First-principles data

Q: What does r2SCAN meta-GGA give for CaMgLa₄Se₂S₄ [Pm]?
A: The E_form is -2.2 eV/atom.

Task: estimate the HSE06 hybrid DFT result for Y3GaSe4S2 [P1].
Answer: E_form -1.8 eV/atom